According to PBEsol on HSE06 bands+SOC, rhombohedral NaSnAs (R3m, No. 160) has an electron mobility at 300 K (mean over directions) of 178.1 cm²/(V s), an electron mobility at 300 K (in the basal plane) of 208.3 cm²/(V s), an electron mobility at 300 K (along c) of 117.6 cm²/(V s), a hole mobility at 300 K (mean over directions) of 49.12 cm²/(V s), a hole mobility at 300 K (in the basal plane) of 7.989 cm²/(V s) and a hole mobility at 300 K (along c) of 131.4 cm²/(V s).
At the PBEsol on HSE06 bands+SOC level, trigonal Ge2Si (P3m1, No. 156) shows an electron mobility at 300 K (mean over directions) of 922.6 cm²/(V s), an electron mobility at 300 K (in the basal plane) of 936.0 cm²/(V s), an electron mobility at 300 K (along c) of 895.7 cm²/(V s), a hole mobility at 300 K (mean over directions) of 1906 cm²/(V s), a hole mobility at 300 K (in the basal plane) of 2251 cm²/(V s) and a hole mobility at 300 K (along c) of 1217 cm²/(V s).
According to PBEsol on HSE06 bands+SOC, cubic ordered Mg0.25Zn0.75O (P-43m, No. 215) (-3% [001] uniaxial strain) has an electron mobility at 300 K (mean over directions) of 233.1 cm²/(V s), an electron mobility at 300 K (along the stress) of 230.8 cm²/(V s) and an electron mobility at 300 K (across the stress, on average) of 234.3 cm²/(V s).
According to PBEsol on HSE06 bands+SOC, cubic ordered Mg0.75Hg0.25O (P-43m, No. 215) has an electron mobility at 300 K (mean over directions) of 156.3 cm²/(V s).
According to PBEsol on HSE06 bands+SOC, orthorhombic Ge2N2O (Imm2, No. 44) (-0.8% biaxial strain parallel to (001)) has an electron mobility at 300 K (mean over directions) of 212.2 cm²/(V s), an electron mobility at 300 K (in the strained plane, on average) of 208.1 cm²/(V s) and an electron mobility at 300 K (normal to the strained plane) of 220.4 cm²/(V s).
At the PBEsol on HSE06 bands+SOC level, wurtzite magnesium telluride (P63mc, No. 186) (-1.5% biaxial strain parallel to (0001)) shows an electron mobility at 300 K (mean over directions) of 439.8 cm²/(V s), an electron mobility at 300 K (in the strained plane, on average) of 430.4 cm²/(V s), an electron mobility at 300 K (normal to the strained plane) of 458.8 cm²/(V s), a hole mobility at 300 K (mean over directions) of 50.36 cm²/(V s), a hole mobility at 300 K (in the strained plane, on average) of 64.58 cm²/(V s) and a hole mobility at 300 K (normal to the strained plane) of 21.91 cm²/(V s).
According to PBEsol on HSE06 bands+SOC, trigonal B3PAsSb (P3m1, No. 156) (-0.8% [0001] uniaxial strain) has an electron mobility at 300 K (mean over directions) of 813.5 cm²/(V s), an electron mobility at 300 K (along the stress) of 722.6 cm²/(V s), an electron mobility at 300 K (across the stress, on average) of 859.0 cm²/(V s), a hole mobility at 300 K (mean over directions) of 2266 cm²/(V s), a hole mobility at 300 K (along the stress) of 817.2 cm²/(V s) and a hole mobility at 300 K (across the stress, on average) of 2991 cm²/(V s).
According to PBEsol on HSE06 bands+SOC, tetragonal magnesium boron nitride (Mg3BN3) (P4/mmm, No. 123) (+2% [001] uniaxial strain) has an electron mobility at 300 K (mean over directions) of 166.8 cm²/(V s), an electron mobility at 300 K (along the stress) of 106.7 cm²/(V s) and an electron mobility at 300 K (across the stress, on average) of 196.9 cm²/(V s).